DFT results

monoclinic ZrO₂ in P2₁/c, interstitial Cr atom / r2SCAN with HSE06 band edges (remark: further charges may be stable) / (2+/+) thermodynamic transition level above the valence band edge 3.53 eV / (2+/+) thermodynamic transition level below the conduction band edge 1.68 eV